{"formula": "Li2AgSn2", "sg": "I41/amd", "xc": "r2SCAN+rVV10", "ΔH_f [eV/atom]": -0.32}